Formula & Symmetry & Theory & Result \\
\hline
monoclinic BaYAgO3 & #11 & r2SCAN & highest phonon frequency 617 cm-1; highest longitudinal phonon frequency at gamma 615 cm-1; mean phonon frequency 247 cm-1; Debye temperature of the mean phonon frequency 473 K; widest phonon gap 0 cm-1; zero point energy 45.9 meV/atom \\
C12H8O14Sr2 & P-1 & r2SCAN+rVV10 & energy above hull 104 meV/atom; cohesive energy 5.48 eV/atom; density 2.37 g/cm³ \\